Computed values

Task: estimate the DFT-PBEsol result for AlAsO4 (space group I-4) (lattice parameters set to AlPO4 values).
Answer: C33 43.56 GPa, C44 14.71 GPa, ν (Hill average) 0.231, longitudinal wave speed cL in a polycrystal 3.983 km/s, transverse sound velocity vt of the polycrystalline aggregate 2.357 km/s and Debye temperature from elastic wave velocities 309.9 K

Task: estimate the DFT (LDA) result for Ag2MgS4Si (space group I-42m).
Answer: C33 92.18 GPa, C44 24.99 GPa, ν (Hill average) 0.385, longitudinal wave speed cL in a polycrystal 4.997 km/s, transverse sound velocity vt of the polycrystalline aggregate 2.165 km/s and Debye temperature from elastic wave velocities 266.3 K

Q: What does rVV10 give for PtSnTe6Ti (space group P3m1)?
A: The C33 is 45.75 GPa, the C44 is 8.01 GPa and the ν (Hill average) is 0.348.

Q: What does DFT-PBEsol give for Cs2F5OP (space group I4mm)?
A: The C33 is 28.04 GPa, the C44 is 7.09 GPa, the ν (Hill average) is 0.340, the longitudinal wave speed cL in a polycrystal is 2.669 km/s, the transverse sound velocity vt of the polycrystalline aggregate is 1.313 km/s and the Debye temperature from elastic wave velocities is 163.6 K.

Task: estimate the DFT-PBEsol result for NaGaSn (space group P63/mmc).
Answer: C33 19.86 GPa, C44 8.27 GPa, ν (Hill average) 0.223, longitudinal wave speed cL in a polycrystal 3.393 km/s, transverse sound velocity vt of the polycrystalline aggregate 2.026 km/s and Debye temperature from elastic wave velocities 222.3 K

Q: What does DFT-PBEsol give for Al5NiY3 (space group P-62m)?
A: The C33 is 140.2 GPa, the C44 is 89.60 GPa, the ν (Hill average) is 0.208, the longitudinal wave speed cL in a polycrystal is 6.295 km/s, the transverse sound velocity vt of the polycrystalline aggregate is 3.823 km/s and the Debye temperature from elastic wave velocities is 466.5 K.

Q: What does DFT-PBEsol give for As2Mg2Y (space group P-3m1)?
A: The C33 is 109.5 GPa, the C44 is 53.98 GPa, the ν (Hill average) is 0.262, the longitudinal wave speed cL in a polycrystal is 5.250 km/s, the transverse sound velocity vt of the polycrystalline aggregate is 2.982 km/s and the Debye temperature from elastic wave velocities is 353.2 K.

Task: estimate the DFT-PBEsol result for CsF6KP (space group P3m1).
Answer: C33 9.62 GPa, C44 5.44 GPa, ν (Hill average) 0.270, longitudinal wave speed cL in a polycrystal 2.494 km/s, transverse sound velocity vt of the polycrystalline aggregate 1.400 km/s and Debye temperature from elastic wave velocities 177.0 K

Task: estimate the DFT-HSE06 result for Ga3La2Sr (space group P4/mmm).
Answer: C33 77.28 GPa, C44 34.89 GPa, ν (Hill average) 0.234, longitudinal wave speed cL in a polycrystal 3.849 km/s, transverse sound velocity vt of the polycrystalline aggregate 2.267 km/s and Debye temperature from elastic wave velocities 247.0 K

Task: estimate the DFT-PBEsol result for Hf5Zn (space group P-62m).
Answer: C33 197.2 GPa, C44 51.63 GPa, unscreened plasma energy averaged over polarisation directions 1.667 eV, bare in-plane plasma frequency ωp,ab 1.549 eV, Drude plasma energy ħω_p along the c axis 1.881 eV and orientation-averaged ρλ product 40.65 10⁻¹⁶ Ω m²

Task: estimate the DFT-r2SCAN result for HfTaCu (space group P4/nmm).
Answer: C33 225.7 GPa, C44 68.83 GPa, ν (Hill average) 0.326, longitudinal wave speed cL in a polycrystal 4.123 km/s, transverse sound velocity vt of the polycrystalline aggregate 2.094 km/s and Debye temperature from elastic wave velocities 271.0 K

Task: estimate the DFT-PBEsol result for AuNi2Zn3 (space group P4/mmm).
Answer: C33 169.2 GPa, C44 60.69 GPa, ν (Hill average) 0.372, longitudinal wave speed cL in a polycrystal 4.436 km/s, transverse sound velocity vt of the polycrystalline aggregate 2.002 km/s and Debye temperature from elastic wave velocities 287.3 K

Q: What does DFT-PBEsol give for BaPdSr3 (space group I4mm)?
A: The C33 is 21.72 GPa, the C44 is 9.53 GPa, the unscreened plasma energy averaged over polarisation directions is 1.834 eV, the bare in-plane plasma frequency ωp,ab is 1.662 eV, the Drude plasma energy ħω_p along the c axis is 2.138 eV and the orientation-averaged ρλ product is 47.99 10⁻¹⁶ Ω m².

Q: What does DFT-PBEsol give for AgGa3 (space group P4/mmm)?
A: The C33 is 108.6 GPa, the C44 is 7.93 GPa, the unscreened plasma energy averaged over polarisation directions is 9.406 eV, the bare in-plane plasma frequency ωp,ab is 10.21 eV, the Drude plasma energy ħω_p along the c axis is 7.554 eV and the orientation-averaged ρλ product is 7.624 10⁻¹⁶ Ω m².

Q: What does DFT-PBEsol give for NbWMo2Si8 (space group P4/mmm)?
A: The C33 is 499.4 GPa, the C44 is 204.5 GPa, the ν (Hill average) is 0.174, the longitudinal wave speed cL in a polycrystal is 7.968 km/s, the transverse sound velocity vt of the polycrystalline aggregate is 5.003 km/s and the Debye temperature from elastic wave velocities is 687.5 K.

Task: estimate the DFT-PBEsol result for B6HfTa2 (space group P6/mmm).
Answer: C33 469.3 GPa, C44 255.3 GPa, ν (Hill average) 0.196, longitudinal wave speed cL in a polycrystal 7.067 km/s, transverse sound velocity vt of the polycrystalline aggregate 4.346 km/s and Debye temperature from elastic wave velocities 680.8 K